Calculated properties

Sc4Al3N7 (#160) was studied in PBEsol (remark: doubtful: the gap is so narrow that the bands may be inverted), where its directional harmonic mean hole mass ⟨1/m_h*⟩⁻¹ equals 0.438 mₑ.

Within LDA, Li2O (#224) is found to have a directional harmonic mean hole mass ⟨1/m_h*⟩⁻¹ of 2.148 mₑ.

wurtzite SnC (#186) was studied in GLLB-SC, where its directional harmonic mean hole mass ⟨1/m_h*⟩⁻¹ equals 0.221 mₑ.

MnBr2 (#12) ((001) in-plane biaxial strain of +0.8%) was studied in MS2 (remark: doubtful), where its directional harmonic mean hole mass ⟨1/m_h*⟩⁻¹ equals 1.442 mₑ.

AlGa2As3 (#119) was studied in PBEsol, where its directional harmonic mean hole mass ⟨1/m_h*⟩⁻¹ equals 0.125 mₑ.

Cs6CdZnCl10 (I-42m) was studied in PBEsol (remark: doubtful), where its directional harmonic mean hole mass ⟨1/m_h*⟩⁻¹ equals 2.285 mₑ.

NaAgTa2O6 (#146) (2 GPa) was studied in AM05, where its directional harmonic mean hole mass ⟨1/m_h*⟩⁻¹ equals 1.987 mₑ.

HfZrO4 (C2/m) was studied in PBE (remark: doubtful), where its directional harmonic mean hole mass ⟨1/m_h*⟩⁻¹ equals 5.144 mₑ.